Computed values

Within r2SCAN, Na2LiTl2Br5 [C2/m] is found to have an avg. distance from Na to its 5 NNs of 2.884 angstrom and an avg. distance from Li to its 5 NNs of 2.875 angstrom.
Within r2SCAN, NaAgLi2ZrO4 [Cm] is found to have an avg. distance from Na to its 5 NNs of 2.413 angstrom and an avg. distance from Ag to its 5 NNs of 2.490 angstrom.